Computed values

SiO2-on-silicon system with (001) substrate orientation, Si atom (bonded to 1 O at 1.67 Å and 3 Si at 2.36 to 2.57 Å; 1.4 Å from the defect's centre; 0.6 Å into the Si from the interface) at an O vacancy (charge 0; 0.5 Å into the amorphous SiO2 from the interface) in a stack by r²SCAN ΔSCF on HSE06 geometries (remark: atoms' shifts narrowly missed their lab check; one small model of the interface; the frozen core made Si's shifts 12% too large in test molecules) => Si 2p core-level shift relative to the mean binding energy inside defect-free Si 1.32 eV